We ran PBEsol on rhombohedral La2SbTe (R3m) and found that its formation energy per atom is -1.39 eV per atom.
We ran r2SCAN on BaCa5Sr2Ta4O18 (P-6) and found that its formation energy per atom is -3.29 eV per atom.
We ran LDA on KNaO6At2 (R3) (remark: doubtful: it includes the strain energy of another functional's geometry) and found that its formation energy per atom is -1.31 eV per atom.
When monoclinic Sr2Ca2Pb2P2BiSb (Cm) is calculated with rMS-RPBEl, the formation energy per atom is -0.67 eV per atom.
When cubic CaLaAu2 (Fm-3m) is calculated with r2SCAN, the formation energy per atom is -0.87 eV per atom.
When rhombohedral In5Ga2Sb7 (R3m) is calculated with PET-OMAD-S (machine-learned potential), the formation energy per atom is -0.07 eV per atom.
When tetragonal BeSnGe2P4 (I-4) is calculated with LDA (remark: doubtful: it includes the strain energy of another functional's geometry), the formation energy per atom is 0.03 eV per atom.
We ran HSE06 on orthorhombic Cu2MgSiS2Te2 (Fmm2) and found that its formation energy per atom is -0.58 eV per atom.